| compound | space group | system | method | remark | result |
|---|---|---|---|---|---|
| hydroxylated monoclinic HfO2(-111) slab carrying 2.3 bridging and 2.3 terminal OH groups per square nanometer | - | band of the twist of CH2 bonded to C and Si (mixed with the rock of CH3 bonded to C; the higher in wavenumber of 2 such; one mode per cell) at the reacting site after the step O-H* + Si(nPr)Cl3 → O-Si(nPr)Cl2* + HCl, A_cell = 1.3 nm² | GGA-PBEsol | such values missed their lab check in r2SCAN+rVV10; the product may have lower forms | harmonic frequency ω 1184 cm^-1 |
| α-quartz SiO2(10-10) with 7.6 vicinal silanols per nm² | - | band of the O-H stretch of hydrogen-bonded OH bonded to Si (the lower in wavenumber of 2 such; one mode per cell) at the reacting site after the step O-H* + HfCl4 → O-HfCl3* + HCl, 1.3 nm² cell | r²SCAN+rVV10 | such values missed their lab check in r2SCAN+rVV10; the product may have lower forms | harmonic frequency ω 3477 cm^-1; harmonic band position after H → D exchange 2533 cm^-1 |
| a-Si3N4 surface model with NH2 and NH terminations (areal densities of 4.3 and 4.3 nm⁻², respectively) | - | band of the rock of NH2 bonded to Si (the lower in wavenumber of 2 such; one mode per cell) at the reacting site after the step N-H* + HfCl4 → N-HfCl3* + HCl, A_cell = 1.2 nm² | r²SCAN+rVV10 | such values missed their lab check in r2SCAN+rVV10; one small patch, and a learned potential made the glass; the product may have lower forms | harmonic frequency ω 847 cm^-1 |
| OH-terminated α-Al2O3(0001) with 15.3 bridging OH nm⁻² | - | band of the rock of CH3 bonded to Si (the 2nd highest in wavenumber of 3 such; 2 modes per cell) at the reacting site before the step O-SiMe3* + TiCl4 → O-TiCl3* + SiMe3Cl (earlier: SiMe3(NMe2) binds at O-H and loses NMe2 as HNMe2), A_cell = 1.4 nm² | rev-vdW-DF2 | such values missed their lab check in r2SCAN+rVV10 | harmonic band position averaged over modes with intensities as weights 743 cm^-1 |
| (001)-oriented silicon (2×1 surface, bare apart from the active site) | - | band of the bend of SiH bonded to two Ge and Si (the higher in wavenumber of 2 such; one mode per cell) at the reacting site after the step SiH2* → SiH* + H* (bridging neighbouring atoms of two dimers in one row (Ge and Ge)), A_cell = 2.4 nm² | rev-vdW-DF2 | the product may have lower forms | harmonic frequency ω 588 cm^-1 |
| Ru(0001) with 0.25 ML of O in hcp hollows, (2×2) | - | band of the scissor of CH2 bonded to C and two Ru (mixed with the antisymmetric deformation of CH3 bonded to C; one mode per cell) at the reacting site after the step ZnEt2 → ZnEt* + Et*, A_cell = 1.0 nm² | GGA-PBEsol | such values missed their lab check in r2SCAN+rVV10; the product may have lower forms | harmonic frequency ω 1350 cm^-1 |
| clean Al(111) surface | - | band of the antisymmetric deformation of CH3 bonded to Si (mixed with the umbrella of CH3 bonded to N; 7 modes per cell) at the reacting site before the step SiMe3* → SiMe2* + Me* (earlier: SiMe3(NMe2) dissociates at its bond to NMe2), A_cell = 1.1 nm² | rev-vdW-DF2 | such values missed their lab check in r2SCAN+rVV10 | harmonic band position averaged over modes with intensities as weights 1399 cm^-1 |
| zinc-blende GaP | F-43m | O on P's site next to O on P's site, charge +2, C2v symmetry, local vibrational mode: the 2nd highest of 6 found about its light atoms, shared by the defect's O and O | HSE06 at r²SCAN's lattice | - | harmonic mode frequency ω (64-site supercell, Brillouin zone sampled at one point) 432 cm^-1 |
| gallium mononitride | - | nitrogen–scandium defect pair (N_i–Sc_Ga), charge 0, C1 but nearly Cs symmetry, local vibrational mode: the 3rd highest of 3, in a phonon gap | PBEsol at r²SCAN's lattice | its lab check passed, but had no case like this | harmonic frequency ω 388 cm^-1 |
| clean Ir(111) surface | - | band of the Ir-F stretch of F bonded to Ir and Mo (2 modes per cell) at the reacting site after the step MoF6 → MoF5* + F*, A_cell = 1.0 nm² | rev-vdW-DF2 | such values missed their lab check in r2SCAN+rVV10; the product may have lower forms | harmonic band position averaged over modes with intensities as weights 394 cm^-1 |
| clean Cu(111) surface | - | band of the umbrella of CH3 bonded to N (mixed with the antisymmetric deformation of CH3 bonded to Si; 2 modes per cell) at the reacting site after the step SiMe3(NMe2) → SiMe3* + NMe2*, A_cell = 0.9 nm² | rev-vdW-DF2 | such values missed their lab check in r2SCAN+rVV10; the product may have lower forms | harmonic band position averaged over modes with intensities as weights 1399 cm^-1 |
| 4H-carborundum | P63mc, No. 186 | vacancy–magnesium defect pair (V_C–Mg_Si), 4H polytype, charge -2, Cs symmetry, local vibrational mode: the highest of 3, mostly of atoms other than the defect's Mg, in a phonon gap | RPBE at r²SCAN's lattice | its lab check passed, but had no case like this | harmonic frequency ω 690 cm^-1 |
| half a monolayer of O in threefold-hollow sites on W(110), 2×1 | - | band of the symmetric Si-C stretch of CH3 bonded to Si (one mode per cell) at the reacting site after the step SiMe3(NMe2) → SiMe3* + NMe2*, A_cell = 1.1 nm² | GGA-PBEsol | such values missed their lab check in r2SCAN+rVV10; the product may have lower forms | harmonic frequency ω 616 cm^-1 |
| clean Rh(111) surface | - | band of the antisymmetric N-C stretch of CH3 bonded to N (mixed with the rock of CH3 bonded to N; the higher in wavenumber of 2 such; one mode per cell) at the reacting site after the step SiMe3(NMe2) → SiMe3* + NMe2*, A_cell = 1.0 nm² | rev-vdW-DF2 | such values missed their lab check in r2SCAN+rVV10; the product may have lower forms | harmonic frequency ω 1103 cm^-1 |